First-principles data

Within DFT-r2SCAN, YLuSb2O8 (C2) is found to have an elastic Debye temperature of 491.6 K.

Within DFT-PBEsol, ScNb2B4 (Immm) is found to have an elastic Debye temperature of 886.6 K.

Within DFT-PBEsol, Ti2TaMn (P4/mmm) is found to have an elastic Debye temperature of 285.2 K.

Rb2SSe2 (Cmc21) was studied in PET-OMat-S (machine-learned potential), where its elastic Debye temperature equals 133.3 K.

Within DFT-PBEsol, NaMg2InSe4 (I-42m) is found to have an elastic Debye temperature of 186.5 K.

Ra2PdO3 (Immm) was studied in DFT-PBEsol, where its elastic Debye temperature equals 266.6 K.

Within PET-OMAD-S (machine-learned potential), ordered Zn0.6Hg0.4Se0.4Te0.6 (Cm) is found to have an elastic Debye temperature of 183.5 K.

Within DFT-r2SCAN, Al2SeSTe (Cc) is found to have an elastic Debye temperature of 266.5 K.

K4AuCuP2 (C2/m) was studied in DFT-PBEsol, where its elastic Debye temperature equals 204.2 K.

Within MACE-MPA-0 (machine-learned potential), Ta4NbPt (Amm2) is found to have an elastic Debye temperature of 262.4 K.

AlGa2PAs2 (C2/m) was studied in SevenNet-l3i5 (machine-learned potential), where its elastic Debye temperature equals 286.8 K.

CrMnNi4 (Amm2) was studied in MEAM (force field), where its elastic Debye temperature equals 427.8 K.

CaZnCdTeO6 (R3) was studied in SevenNet-0 (machine-learned potential), where its elastic Debye temperature equals 412.0 K.

Within DFT-PBEsol, Sr2Cu (C2/m) is found to have an elastic Debye temperature of 167.2 K.

Within PET-OMAD-S (machine-learned potential), Sr2Pd6Ga (C2/m) is found to have an elastic Debye temperature of 255.9 K.

Within r2SCAN+D3(BJ), Sb2TeSe2 (C2/m) is found to have an elastic Debye temperature of 195.6 K.

ZnPb2SnSe2S2 (P21/m) was studied in PET-OMat-S (machine-learned potential), where its elastic Debye temperature equals 150.1 K.

YNiZn3 (P21/m) was studied in DFT-r2SCAN, where its elastic Debye temperature equals 269.6 K.

Within DFT-PBEsol, FrLiPo (P4/nmm) is found to have an elastic Debye temperature of 113.2 K.

ZrMo2Ga4 (I4/mmm) was studied in DFT-PBEsol, where its elastic Debye temperature equals 402.3 K.

Within PET-OMAD-S (machine-learned potential), La2AuSi2 (C2/m) is found to have an elastic Debye temperature of 253.2 K.

Mg2PbSiP4 (I-4) was studied in DFT (LDA), where its elastic Debye temperature equals 321.5 K.

Within DFT-PBEsol, ScZr2Au6 (C2/m) is found to have an elastic Debye temperature of 189.5 K.

Within DFT-r2SCAN, CdSnAsSb (Cm) is found to have an elastic Debye temperature of 196.3 K.

Bi3Sb2S (C2/m) was studied in DFT-r2SCAN, where its elastic Debye temperature equals 151.1 K.

ordered Mg0.5Hg0.5Se0.25Te0.75 (Pm) was studied in DFT-r2SCAN, where its elastic Debye temperature equals 160.5 K.

ScPdAg (Cmcm) was studied in DFT-PBEsol, where its elastic Debye temperature equals 279.8 K.

Pd4Cu3In2 (C2/m) was studied in PET-MAD-S 1.6 (machine-learned potential), where its elastic Debye temperature equals 256.4 K.

Ti2Pt3 (Cmcm) was studied in DFT-PBEsol, where its elastic Debye temperature equals 284.4 K.

Within DFT-PBEsol, ZrTa5Ru6 (P2/m) is found to have an elastic Debye temperature of 326.9 K.

Within SevenNet-l3i5+D3(BJ) (machine-learned potential), Ba5SrTiO8 (Immm) is found to have an elastic Debye temperature of 346.7 K.

Ti5NbAl6 (Immm) was studied in DFT-PBEsol, where its elastic Debye temperature equals 538.0 K.